Simulation summary

W2MoS6 (space group P3m1) by r2SCAN+rVV10 -> m_e* 0.72 m_e
Sm(HSeO3)(SeO3)·2H2O (space group P212121) by r2SCAN+rVV10 -> average atomic basin volume of samarium from Bader analysis 14.7 Å³, average atomic basin volume of hydrogen from Bader analysis 1.9 Å³, average atomic basin volume of selenium from Bader analysis 16.7 Å³, average atomic basin volume of oxygen from Bader analysis 16.0 Å³
MnNi2Ge3 (space group Cmmm) by r2SCAN -> ρλ along the worst axis 32.1 ×10⁻¹⁶ Ω m²
CsTlHgBr4 (space group P21/m) by HSE06 -> calculated direct band gap 3.53 eV, calculated energy gap including spin-orbit interaction 3.33 eV, calculated E_g^dir (with SOC) 3.45 eV
Mg3MnTe4 (space group Pmn21) by r2SCAN+rVV10 -> mean atoms-in-molecules (AIM) charge on Mg 1.60 e, mean atoms-in-molecules (AIM) charge on Mn 1.00 e, mean atoms-in-molecules (AIM) charge on Te -1.45 e
La3Au3Ga (space group C2/m) by r2SCAN -> electronic density of states at the Fermi level N(E_F) 0.88 per eV per atom
Ni9IrPt2 (space group P4/mmm), 193Ir Mössbauer spectroscopy by r2SCAN -> Ir isomer shift δ (vs. Ir metal) 0.71 mm/s
PuS2 (plutonium disulfide) (space group P4/nmm) by r2SCAN -> calculated energy gap including spin-orbit interaction 0.00 eV